First-principles data

With HISS, we obtain for the (101) face of HfPdZn4 (#123) (thickness t = 11.5 Å) a work function of 4.16 eV.
Calculations on the (010) face of RuIrCo3 (#44) (thickness t = 3.5 Å) with DFT-HSE06 (remark: doubtful: the cells may be in different spin or electronic states, so their differences needn't come from the stated change) yield a work function of 4.54 eV.
With BLYP, we obtain for the (010) surface of Rh5Cu (C2/m) (7.5 Å film) a work function of 4.82 eV.
Calculations on an ultrathin sheet of NbW4S10 (#8) (2-layer) with r²SCAN+D3(BJ) yield a work function of 5.88 eV.